Computed values

| Crystal | Symmetry | System | Functional | Distance from Be to O (the nearest O) [Å] | Stretching force constant between Be and O (the nearest O) [eV/Å²] | Distance from Be to O (the 2nd to 4th nearest O) [Å] | Stretching force constant between Be and O (the 2nd to 4th nearest O) [eV/Å²] |
|---|---|---|---|---|---|---|---|
| wurtzite ZnO | P63mc | Be on Zn's site, neutral | HSE | 1.70 | 2.5 | 1.73 | 1.3 |